Calculated properties

[r²SCAN] Rh3Mg2Y (#164): lightness (L*) = 80, a* = -2, colour coordinate b* = 5, CIELAB chroma = 6
[r²SCAN] CoMn3V4 (#47): lightness (L*) = 77, a* = 0.00, colour coordinate b* = -1, CIELAB chroma = 1
[r²SCAN] CaRhGa (P4/nmm): lightness (L*) = 78, a* = -1, colour coordinate b* = 9, CIELAB chroma = 9
[r²SCAN] SnMoW (#139): lightness (L*) = 81, a* = -2, colour coordinate b* = 1, CIELAB chroma = 2
[r2SCAN+rVV10] YLaTe2 (#160): lightness (L*) = 50, a* = 21, colour coordinate b* = -3, CIELAB chroma = 21
[r²SCAN] InRuZr6 (#148): lightness (L*) = 80, a* = 0.00, colour coordinate b* = 3, CIELAB chroma = 3
[r²SCAN] Ga2CoFe (#123): lightness (L*) = 77, a* = 1, colour coordinate b* = 5, CIELAB chroma = 5
[r²SCAN] InZn2Ti (#123): lightness (L*) = 76, a* = -2, colour coordinate b* = 14, CIELAB chroma = 14
[r²SCAN] Rh2HfIn (P4/mmm): lightness (L*) = 74, a* = -1, colour coordinate b* = 8, CIELAB chroma = 8
[r²SCAN] AlGa2V (#119): lightness (L*) = 79, a* = -3, colour coordinate b* = 1, CIELAB chroma = 3
[r²SCAN] Rh2La2GeSi (#99): lightness (L*) = 74, a* = 0.00, colour coordinate b* = -4, CIELAB chroma = 4
[r²SCAN] AgVZr2 (#123): lightness (L*) = 77, a* = 3, colour coordinate b* = 1, CIELAB chroma = 3
[r²SCAN] MoZrSb4 (#8): lightness (L*) = 76, a* = 0.00, colour coordinate b* = 0.00, CIELAB chroma = 0.00
[r²SCAN] Li4Ca5Pt4 (I4/m): lightness (L*) = 75, a* = 3, colour coordinate b* = 8, CIELAB chroma = 9
[r2SCAN+rVV10] BiGa (#129): lightness (L*) = 80, a* = 1, colour coordinate b* = -11, CIELAB chroma = 11
[r²SCAN] Al2Mn2YC (#123): lightness (L*) = 75, a* = 4, colour coordinate b* = 4, CIELAB chroma = 6
[r²SCAN] Pt2IrNb3 (#123): lightness (L*) = 82, a* = -1, colour coordinate b* = 3, CIELAB chroma = 4
[r²SCAN] NbRh6Ga5 (Immm): lightness (L*) = 78, a* = -2, colour coordinate b* = 1, CIELAB chroma = 3
[r²SCAN] Cu3PtBa4 (#25): lightness (L*) = 73, a* = 3, colour coordinate b* = 4, CIELAB chroma = 5
[r²SCAN] ZnIr2Sc3 (#123): lightness (L*) = 76, a* = 4, colour coordinate b* = 12, CIELAB chroma = 12
[r²SCAN] Cu4Au3Zn (Immm): lightness (L*) = 86, a* = 2, colour coordinate b* = 14, CIELAB chroma = 14
[r²SCAN] In2Au2Pd (#166): lightness (L*) = 81, a* = 1, colour coordinate b* = 0.00, CIELAB chroma = 1
[r2SCAN+rVV10] PtSr2Sb2 (#12): lightness (L*) = 70, a* = -6, colour coordinate b* = 4, CIELAB chroma = 8
[r²SCAN] CuRuMgSc (#216): lightness (L*) = 78, a* = 2, colour coordinate b* = 6, CIELAB chroma = 6